DFT results

formula  space group  case  theory  remark  principal ²⁹Si hyperfine value (smallest in size) [MHz]  principal ²⁹Si hyperfine value (middle in size) [MHz]  principal ²⁹Si hyperfine value (largest in size) [MHz]
diamond cubic Si  Fd-3m  Au on Si's site next to S on Si's site, charge 0, spin 1/2, about Cs symmetry, nucleus: Si with 3 Si at 2.32 to 2.36 Å and 1 Au at 2.38 Å, 2.38 Å from the atom with the most spin, mean of 2 alike  HSE06 hybrid DFT  the isotropic part lacks core polarization  -94.4  -95.9  -160